HSE06@PBE gives alpha-quartz SiO2 (P3221) (-1.2% biaxial strain in the (10-10) plane) a calculated electronic band gap of 7.5 eV. As measured, unstrained SiO2 (quartz, P3121) has a band gap of 9.0 eV (approximate).
DFT-PBEsol predicts that NbTaC₂ (P6̄) has an atomic volume of 12 Å³ per atom.